Formula & Symmetry & System & Method & Remark & Result \\
\hline
Ti$_3$WCu$_4$ & I4mm, no. 107 & - & EAM (force field) & - & Hill shear modulus 47.28 GPa; E$_{VRH}$ 126.5 GPa; highest Γ-point phonon frequency of the simulation cell 284.8 cm⁻¹ \\
delafossite CuRhO2 & R-3m & (11-20) surface, 6.1 Å film & r²SCAN & - & calculated smallest direct gap 0.482 eV \\
SrCdSnH$_2$ & P3m1, no. 156 & (11$\bar{2}$0) slab, 11.9 Å film & HSE & - & EA 3.77 eV \\
In4PAs2Sb & Pmm2 & - & GGA-PBE & doubtful: it includes the strain energy of another functional's geometry & ΔH$_f$ -0.18 eV/atom \\
tr6-calcium disilicide & - & Cd on the Ca site, 1 in 8 & r²SCAN & - & a-axis length 3.839 angstrom; lattice constant c 30.57 angstrom; mean dopant–neighbour distance over the 7 closest atoms 3.001 angstrom; relative change in mean atomic volume -0.687 % \\
rock-salt zirconium nitride & Fm$\bar{3}$m, no. 225 & (001) slab, 11.5 Å film & GGA-PBEsol & doubtful: it includes the strain energy of another functional's geometry & surface energy per unit area 1.60 J m⁻² \\
SnGe$_3$AsS$_2$Cl & Pm, no. 6 & 2D slab, 1 layer & rev-vdW-DF2 & doubtful & EA 4.23 eV \\
CsCl-type SiRu & Pm-3m & neutral C interstitial, 32-atom cell, Ru-rich & GGA-PBEsol & - & ΔE$_f$ 3.77 eV \\